[ωB97M-V/SMD//B3LYP-D4] third transition state in the aqueous cleavage of the Ti-N bond of Ti(OOH)(OH)2-NHTi(OH)3 (a cluster model of titanium nitride in peroxide) by HO2⁻ (keeping its O-O bond), 3 further explicit waters, etchant at 1 mol/L, a path on which the metal first binds the new group; at this point: H transfer: Ti-N Wiberg bond order (bond to the leaving group) = 0.52, intrinsic atomic orbital (IAO) charge on the Ti center = 1.45 e, IAO partial charge of the leaving nitrogen atom = -0.96 e